Simulation summary

- CsKSSe (P3m1, #156): SCAN (remark: doubtful) harmonic mean of the directional hole effective masses 2.880 mₑ
- BaO<sub>3</sub>Pd (P6<sub>3</sub>/mmc, #194): DFT (PBEsol) harmonic mean of the directional hole effective masses 2.917 mₑ, ΔE relative to P63mc 15.44 meV/atom